First-principles data

ScInSn [P21/c, no. 14] by r²SCAN => 5s orbital population per Sn atom (occupied states) 1.4, barycentre of the filled part of the Sn 5s band referenced to the Fermi energy -7.29 eV, 5p orbital population per Sn atom (occupied states) 2.8, barycentre of the filled part of the Sn 5p band referenced to the Fermi energy -2.57 eV
NH4Sm(C2O4)(SO4)·H2O [P21/c] by r²SCAN+rVV10 => 2p orbital population per C atom (occupied states) 1.8, mean energy of the filled carbon 2p states measured from the valence band edge -6.30 eV, 3p orbital population per S atom (occupied states) 1.2, mean energy of the filled sulfur 3p states measured from the valence band edge -5.80 eV, 2p orbital population per O atom (occupied states) 4.8, mean energy of the filled oxygen 2p states measured from the valence band edge -2.93 eV
Sr2ZnPtO6 [C2/m, no. 12] by r²SCAN => 3d orbital population per Zn atom (occupied states) 9.9, barycentre of the filled part of the Zn 3d band referenced to the Fermi energy -4.87 eV, 5d orbital population per Pt atom (occupied states) 7.1, barycentre of the filled part of the Pt 5d band referenced to the Fermi energy -5.19 eV, 2p orbital population per O atom (occupied states) 5.1, barycentre of the filled part of the O 2p band referenced to the Fermi energy -2.58 eV
CsK2PuF6 [R3, no. 146] by r²SCAN+U => 5f orbital population per Pu atom (occupied states) 5.2, mean energy of the filled plutonium 5f states measured from the valence band edge -0.37 eV, 2p orbital population per F atom (occupied states) 5.6, mean energy of the filled fluorine 2p states measured from the valence band edge -4.88 eV
RbMg2Cd2Sb3 [Pmmm, no. 47] by r²SCAN+rVV10 => 4p orbital population per Rb atom (occupied states) 6.0, mean energy of the filled rubidium 4p states measured from the valence band edge -11.91 eV, 4d orbital population per Cd atom (occupied states) 10, mean energy of the filled cadmium 4d states measured from the valence band edge -9.07 eV, 5s orbital population per Sb atom (occupied states) 1.8, mean energy of the filled antimony 5s states measured from the valence band edge -9.03 eV
Gd3BiO4Cl4 [Amm2] by r²SCAN => 6p orbital population per Bi atom (occupied states) 1.3, mean energy of the filled bismuth 6p states measured from the valence band edge -3.20 eV, 2p orbital population per O atom (occupied states) 4.9, mean energy of the filled oxygen 2p states measured from the valence band edge -1.94 eV, 3p orbital population per Cl atom (occupied states) 5.5, mean energy of the filled chlorine 3p states measured from the valence band edge -2.00 eV
Ac6WO12 [R-3] by r²SCAN => 6d orbital population per Ac atom (occupied states) 1.1, mean energy of the filled actinium 6d states measured from the valence band edge -1.80 eV, 5f orbital population per Ac atom (occupied states) 0.4, mean energy of the filled actinium 5f states measured from the valence band edge -1.21 eV, 5d orbital population per W atom (occupied states) 3.0, mean energy of the filled tungsten 5d states measured from the valence band edge -3.91 eV
Ta3Cr8Ga [P3m1] by r²SCAN => 4p orbital population per Ga atom (occupied states) 2.5, barycentre of the filled part of the Ga 4p band referenced to the Fermi energy -3.45 eV
Hf3CuZn12 [P4/mmm, no. 123] by r²SCAN => 5d orbital population per Hf atom (occupied states) 4.1, barycentre of the filled part of the Hf 5d band referenced to the Fermi energy -1.91 eV, 3d orbital population per Cu atom (occupied states) 9.8, barycentre of the filled part of the Cu 3d band referenced to the Fermi energy -3.55 eV, 3d orbital population per Zn atom (occupied states) 10, barycentre of the filled part of the Zn 3d band referenced to the Fermi energy -7.39 eV
BaAlTaO5 [C2/c, no. 15] by r²SCAN => 2p orbital population per O atom (occupied states) 5.1, mean energy of the filled oxygen 2p states measured from the valence band edge -2.03 eV
Zr6In2S [Fm-3m] by r²SCAN => 3p orbital population per S atom (occupied states) 4.3, mean energy of the filled sulfur 3p states measured from the valence band edge -5.97 eV
Cs2LiUCl6 [Fm-3m] by r²SCAN+U => 5p orbital population per Cs atom (occupied states) 6.0, mean energy of the filled cesium 5p states measured from the valence band edge -9.09 eV, 6d orbital population per U atom (occupied states) 1.7, 5f orbital population per U atom (occupied states) 3.3, mean energy of the filled uranium 5f states measured from the valence band edge -0.14 eV, 3p orbital population per Cl atom (occupied states) 5.6
CuAuSbTe [R-3m, no. 166] by r²SCAN => 5p orbital population per Sb atom (occupied states) 3.2, barycentre of the filled part of the Sb 5p band referenced to the Fermi energy -3.25 eV, 5s orbital population per Te atom (occupied states) 1.9, barycentre of the filled part of the Te 5s band referenced to the Fermi energy -11.53 eV, 5p orbital population per Te atom (occupied states) 4.5, barycentre of the filled part of the Te 5p band referenced to the Fermi energy -3.11 eV
Pb3SnSe4 [P4/mmm, no. 123] by r²SCAN+rVV10 => 4p orbital population per Se atom (occupied states) 4.6, barycentre of the filled part of the Se 4p band referenced to the Fermi energy -3.12 eV
InVF6 [R-3] by r²SCAN+U => 5s orbital population per In atom (occupied states) 0.4, mean energy of the filled indium 5s states measured from the valence band edge -7.52 eV, 5p orbital population per In atom (occupied states) 0.5, mean energy of the filled indium 5p states measured from the valence band edge -5.81 eV, 3d orbital population per V atom (occupied states) 2.9, mean energy of the filled vanadium 3d states measured from the valence band edge -2.25 eV
Ba2Ga2Ge [C2/m] by r²SCAN => 5p orbital population per Ba atom (occupied states) 6.0, barycentre of the filled part of the Ba 5p band referenced to the Fermi energy -13.98 eV, 4s orbital population per Ga atom (occupied states) 1.4, barycentre of the filled part of the Ga 4s band referenced to the Fermi energy -6.08 eV, 4p orbital population per Ga atom (occupied states) 2.6, barycentre of the filled part of the Ga 4p band referenced to the Fermi energy -2.08 eV
Hf2Fe5AlB2 [P4/mbm, no. 127] by r²SCAN => 2p orbital population per B atom (occupied states) 2.7, barycentre of the filled part of the B 2p band referenced to the Fermi energy -4.07 eV
BaMo2(PO4)3 [R-3c] by r²SCAN+U => 5p orbital population per Ba atom (occupied states) 6.0, barycentre of the filled part of the Ba 5p band referenced to the Fermi energy -12.54 eV, 4d orbital population per Mo atom (occupied states) 3.8, barycentre of the filled part of the Mo 4d band referenced to the Fermi energy -3.78 eV, 3p orbital population per P atom (occupied states) 1.0, barycentre of the filled part of the P 3p band referenced to the Fermi energy -6.97 eV
CrMn2AlC [P4/mmm, no. 123] by r²SCAN => 3d orbital population per Cr atom (occupied states) 5.2, barycentre of the filled part of the Cr 3d band referenced to the Fermi energy -1.86 eV, 3d orbital population per Mn atom (occupied states) 5.6, barycentre of the filled part of the Mn 3d band referenced to the Fermi energy -2.71 eV, 3p orbital population per Al atom (occupied states) 2.5, barycentre of the filled part of the Al 3p band referenced to the Fermi energy -3.08 eV
VCoRuIr [Pmmm, no. 47] by r²SCAN => 3d orbital population per V atom (occupied states) 3.8, barycentre of the filled part of the V 3d band referenced to the Fermi energy -2.49 eV, 3d orbital population per Co atom (occupied states) 7.7, barycentre of the filled part of the Co 3d band referenced to the Fermi energy -2.18 eV, 4d orbital population per Ru atom (occupied states) 7.3, barycentre of the filled part of the Ru 4d band referenced to the Fermi energy -3.02 eV
ThPN3 [Cmcm] by r²SCAN => 2p orbital population per N atom (occupied states) 4.1, mean energy of the filled nitrogen 2p states measured from the valence band edge -2.65 eV
Na2CoV2O4F6·2H2O [P21/c] by r²SCAN+U => 3d orbital population per Co atom (occupied states) 7.1, mean energy of the filled cobalt 3d states measured from the valence band edge -2.40 eV, 3d orbital population per V atom (occupied states) 2.8, mean energy of the filled vanadium 3d states measured from the valence band edge -4.09 eV, 2p orbital population per O atom (occupied states) 4.8, mean energy of the filled oxygen 2p states measured from the valence band edge -3.39 eV
AgGaSe2 [P-4m2] by r²SCAN+rVV10 => 4d orbital population per Ag atom (occupied states) 9.8, mean energy of the filled silver 4d states measured from the valence band edge -3.54 eV, 4s orbital population per Ga atom (occupied states) 1.0, mean energy of the filled gallium 4s states measured from the valence band edge -7.77 eV, 4p orbital population per Ga atom (occupied states) 1.7, 4p orbital population per Se atom (occupied states) 4.6
C13H15N3O3 [Cc, no. 9] by r²SCAN+rVV10 => 2p orbital population per C atom (occupied states) 2.7, mean energy of the filled carbon 2p states measured from the valence band edge -4.97 eV, 1s orbital population per H atom (occupied states) 0.6, mean energy of the filled hydrogen 1s states measured from the valence band edge -5.85 eV, 2p orbital population per O atom (occupied states) 4.7, mean energy of the filled oxygen 2p states measured from the valence band edge -4.23 eV